Calculated properties

a-InGaZnO4 model prepared by cooling at 270 K/ps, In atom (bonded to 5 O and 1 H; to 6 O without the defect; 2.28 Å from the defect) at an O vacancy holding two H (charge +2; as one H on metal and a hydroxyl; the missing O was bonded to 2 In, 1 Ga and 1 Zn; nearest metals Ga at 1.7 Å, Zn at 2.2 Å, In at 2.3 Å, In at 2.3 Å and In at 3.7 Å) by LAK on r2SCAN geometries (remark: such values missed their lab check, which had only other elements; a learned potential made the glass) -> C_Q(¹¹⁵In) 196 MHz